First-principles data

[Ti(SO₄)₂(H₂O)₄] dissolved in water, pentagonal bipyramidal, singlet, ligand bound by 3 sulfuryl O; ligand, in any protonation state: sulfate
functional: B3LYP-D4/C-PCM with 12 explicit outer waters
mean bond length from Ti to the ligand's sulfuryl O: 1.998 Å
mean Ti–O(water) bond distance: 2.060 angstrom
number of solute–H···OH₂ hydrogen bonds to the outer waters: 6
H-bond count with outer waters (solute as acceptor): 5